DFT results

When the intrinsic stacking fault on (1 1 1) with displacement vector 1/6[1 1 -2] in fcc Au is calculated with r2SCAN (remark: not checked against measurements), the stacking fault energy is 0.032 J/m².